LDA run on tetragonal Sc₃Ir₂Sn(101) in P4/mmm, 9.0 Å film finished: computed energy band gap = 0.00 eV
HSE06 run on 1T-NbSe₂, Y_Nb, 1 in 9 (remark: doubtful: it includes the strain energy of another functional's geometry) finished: substitution energy = -1.40 eV
PBEsol run on monoclinic Be₂HgZn₃S₆(100) in C2, 5.6 Å film finished: specific surface energy = 0.60 J m-2
HSE06 run on Ca2AuCu in P4/mmm finished: average DOS within approximately ±0.4 eV of the Fermi level = 0.564 states/eV per atom
LDA run on cubic CdSe in Fm3̄m finished: computed HOMO-LUMO gap = 0.000 eV
r2SCAN run on orthorhombic Mg₂Pd₃Cu₃ in Pmmm, Mg_Cu⁰ (next to 4 Cu, 4 Mg and 4 Pd), 32-atom cell finished: average DOS within approximately ±0.4 eV of the Fermi level = 0.225 states/eV per atom
EV93 run on Sr2PdCu3Sn4 in C222 finished: average DOS within approximately ±0.4 eV of the Fermi level = 0.448 states/eV per atom
r2SCAN run on Ca2Pd2Cu in Fdd2, (100) surface, 7.2 Å film finished: average DOS within approximately ±0.2 eV of the Fermi level = 0.384 states/eV per atom
HSE06 run on monoclinic Pt₅Al in C2/m, Zn_Pt (site 2 of 3), 1 in 30 finished: average DOS within approximately ±0.4 eV of the Fermi level = 0.534 states/eV per atom
SevenNet-0 (machine-learned potential) run on V5W4Ru in P4/mmm, (110) surface, 8.6 Å film finished: specific surface energy = 3.13 J m-2
PBEsol run on tetragonal Cu₆GaO₈ in I4/mmm, Au_Cu, 1 in 12 finished: substitution energy = 1.33 eV
optPBE-vdW run on hexagonal Ca₂Mg₆Y(101̄0) in P6/mmm, 7.9 Å film (remark: doubtful: it includes the strain energy of another functional's geometry) finished: specific surface energy = 0.72 J m-2
OFR2 run on tetragonal Hf₂Si in I4/mcm, Zr_Hf, 1 in 16 finished: average DOS within approximately ±0.4 eV of the Fermi level = 0.455 states/eV per atom
PBEsol run on tetragonal LaTaGe in P4/nmm finished: E_f = -0.54 eV atom⁻¹
PET-OMAD-S (machine-learned potential) run on hexagonal Zr₆GeSb₂(101̄0) in P6̄2m, 13.0 Å film finished: specific surface energy = 1.53 J m-2
r2SCAN run on AgSn5Sb4 in I4/mmm, (100) surface, 6.0 Å film finished: average DOS within approximately ±0.2 eV of the Fermi level = 0.342 states/eV per atom
ωB97X run on triclinic K₂WO₃S in P1̄, Nb_W, 1 in 4 (remark: doubtful) finished: computed max. energy gap near E_F = 7.550 eV
r2SCAN run on tetragonal TaNi₁₄Ga in P4/mmm, Pd_Ni (site 1 of 5), 1 in 28 finished: substitution energy = 0.31 eV
r2SCAN run on tetragonal Pd₃Al in I4/mcm, Pb_Al, 1 in 8 finished: substitution energy = 1.75 eV
PBEsol run on TiRu, (110) thin film, about 9 Å thick, with Al for the outermost Ti finished: computed energy band gap = 0.00 eV
r2SCAN run on cubic Li₂ZnSi in F4̄3m, Na_Li (next to 4 Li and 4 Si), 1 in 16 finished: computed max. energy gap near E_F = 0.475 eV, computed HOMO-LUMO gap = 0.475 eV
r2SCAN+SOC run on cubic La₂RuPd(110) in Fm3̄m, 12.6 Å film finished: average DOS within approximately ±0.2 eV of the Fermi level = 0.695 states/eV per atom
r2SCAN run on TiSnPt2Se8 in Cm, sheet, 1 layer finished: valence band maximum below the vacuum level = 5.58 eV
r2SCAN run on tetragonal CdIn₂Se₄ in I4̄2m, v_Cd⁰, 28-atom cell (remark: doubtful: the cell, or its vacuum, may be too small for this result) finished: average outward movement of the atoms coordinating the defect site = 0.225 Å, maximum host-atom displacement Δr_max = 0.672 Å
r2SCAN run on BaCaMn2O5 in P4/mmm, Y substituting for Ca, 1 in 4 (remark: not the ground state) finished: lattice parameter a = 3.883 Å, cell parameter along the c axis = 7.551 Å, average nearest-neighbor distance at the 8-coordinate dopant site = 2.392 Å, change in average atomic volume = 0.840 %
HSE06 run on tetragonal Cu₃Sn in I4/mmm, v_Cu⁰ (site 1 of 2), 32-atom cell, Sn-rich (remark: doubtful: it includes the strain energy of another functional's geometry) finished: defect formation enthalpy ΔH_f = 0.17 eV
HSE06 run on monoclinic Pb₅SnS₃Se₃ in Pm, Sn_Pb⁰ (site 2 of 5), 24-atom cell, from the pure elements (remark: doubtful: it includes the strain energy of another functional's geometry) finished: defect formation enthalpy ΔH_f = 0.41 eV
HSE06 run on monoclinic In₆P₅As in Pm, Si_P (site 2 of 5), 1 in 10 finished: computed max. energy gap near E_F = 0.888 eV, computed HOMO-LUMO gap = 0.000 eV
r2SCAN run on monoclinic Mg₆Hg₄SeSTe₈ in Pm finished: conduction-band effective mass = 0.09 m0
LDA run on orthorhombic KNaTaNbO₆ in Pmmm (remark: doubtful: it includes the strain energy of another functional's geometry) finished: alloy formation enthalpy from the P4/mmm parent compounds KNaNb₂O₆ and KNaTa₂O₆ = 0.264 meV per atom
mTASK run on trigonal ZrCl in P3̄m1, ultrathin sheet, 3 layers finished: WF = 4.05 eV
MS-PBEl run on AsNbO4 in P-1, Sn substituting for As, 1 in 6 (remark: doubtful: it includes the strain energy of another functional's geometry) finished: substitution energy = 1.05 eV